Computed values

SrInI3 (space group Cmcm) by r²SCAN+rVV10 -> volume 42.1 Å³ per atom
CaSc2O4 (space group Pnma) by r2SCAN meta-GGA -> electronic permittivity by r2SCAN 4.22
Sr23SnNb4O32 (strontium tin niobium oxide) (space group Cm) by r2SCAN meta-GGA -> bulk modulus 89 GPa
Sc2Hf3N4 (space group P-3m1) by r2SCAN meta-GGA -> work function of the lowest termination of the easiest face where N is richest 2.90 eV
Ta8Os intermetallic (space group I4/mmm) by r2SCAN meta-GGA -> volume 17.5 Å³ per atom
LiNbO3-type magnesium metastannate, (11-20) face, against: InP by band alignment (HSE06, as a correction to r²SCAN) -> barrier for electrons from InP by HSE06 -0.68 eV, barrier for holes from InP by HSE06 3.47 eV, limiting barrier from InP by HSE06 at the most stable face -0.68 eV
CoNi3Si4 (cobalt nickel silicide) (space group P21/m) by r²SCAN-L -> calculated band gap 0.00 eV
LiHfGe (lithium hafnium germanide) (space group I4/mmm) by r2SCAN meta-GGA -> mean surface energy of the equilibrium shape 1.14 J/m², share of the equilibrium shape on its main form of face 40.7 %, flatness of the equilibrium shape 1.11, elongation of the equilibrium shape 1, sphericity of the equilibrium shape 0.89, formation energy of a 5 nm particle -0.403 eV per atom